DFT results

Crystal; Method; Remark; Thermodynamic energy threshold E_thr at 0 K [eV]
gas-phase dissociative ionization e⁻ + SeH(NMe2) → SeH + NMe2⁺ + 2 e⁻; PBE0-D3(BJ)//ωB97X-D3(BJ); "not checked against measurements; a ground state's spin is unsure; the ion is taken intact, though it has a lower isomer"; 10.63
gas-phase ion-pair dissociation e⁻ + P(O)H → PH⁺ + O⁻ + e⁻; ωB97M-V//ωB97X-D3(BJ); not checked against measurements; 14.43
gas-phase dissociative electron attachment e⁻ + TeEtCl → TeCl + C2H5⁻; r2SCAN-D4//ωB97X-D3(BJ); not checked against measurements; 2.41
reaction IrI(CO)(g) + e⁻ → IrI⁻(g) + CO(g); B2GP-PLYP-D3(BJ)//ωB97X-D3(BJ); "not checked against measurements; a ground state's spin is unsure"; 0.60